Simulation summary

Crystal; System; Method; Mean Bader charge of the O bonded to it (before the kick) [e]
rearranged form of bare β-Ga2O3(010), then modified (O replaced by 2 F: 0.7 per nm²); recoil ejection of GaF from the surface, kick along the outward normal to the group GaF as a whole with ligands that it shared with its neighbours, which has 3 Ga-O and 1 F-Ga bonds to the surface and whose Ga lies 0.53 Å below the highest atom, 1.37 nm² cell at 0 K; r2SCAN meta-GGA; -1.23